Calculated properties

Formula; Symmetry; System; Theory; Remark; Result
PtSbS; P213; -; vdW-DF2; -; density of states within about 0.4 eV of the Fermi level 0.471 states/eV per atom
ScMgSi6; P4/mmm; -; PET-OMat-S (machine-learned potential); -; energy of formation 0.07 eV per atom
GaIn2Se2S; P3m1; -; r2SCAN+D4; doubtful: it includes the strain energy of another functional's geometry; energy of formation -0.68 eV per atom
Ga2Au2Pt3; R-3m; -; HISS; -; calculated band gap 0.00 eV
TaPd6Zn; P4/mmm; at 3 GPa; HSE06; -; calculated band gap 0.00 eV
In2BiSe; P4/mmm; -; HSE06; -; lowest optical phonon at the zone centre (negative if imaginary) -49.06 cm⁻¹
Mg3SnZn3O7; R3m; -; SevenNet-0 (machine-learned potential); -; energy of formation -1.88 eV per atom
GePtO4; I41md; -; HSE06; -; calculated smallest direct gap 2.851 eV
Na3TeF; Pm-3m; +1% biaxial strain in the (001) plane; revTPSS; -; volume 20.9 Å³ per atom
MoLi2Se4; Fd-3m; -; r2SCAN; -; mean electron mass 0.50 electron masses
Ti2ZrPbO7; P21/m; -; MACE-MPA-0 (machine-learned potential); -; energy of formation -2.94 eV per atom
In2Ag2MgSr; P-3m1; -0.5% biaxial strain in the (0001) plane; HSE06; -; volume 25.1 Å³ per atom
CrW2TiN4; P-6m2; -; PBEsol; doubtful; net moment 0.10 μB per atom
Ta4Pt5Pd; P4/mmm; -; LDA; -; calculated band gap 0.00 eV
Mg3Y2Si2; C2/m; -; r2SCAN; -; "density of states within about 0.2 eV of the Fermi level 0.489 states/eV per atom; shear modulus (Hill average) 49.32 GPa; Young's modulus (Hill average) 118.0 GPa; Poisson's ratio (Hill average) 0.196; longitudinal speed of sound in a polycrystal 6.289 km/s; transverse speed of sound in a polycrystal 3.868 km/s"
CoFeSn2Zr2; P4212; -; PET-OMat-S (machine-learned potential); -; "shear modulus (Hill average) 62.62 GPa; Young's modulus (Hill average) 157.9 GPa; elastic constant C11 183.5 GPa; elastic constant C12 44.43 GPa; elastic constant C13 84.03 GPa; elastic constant C33 214.6 GPa"